Within r²SCAN, HfTaC2 [R-3m] (temperature: 1800, phases: crystal) is found to have an AIMD crystal volume at 1800 K of 12.22 Å³/atom.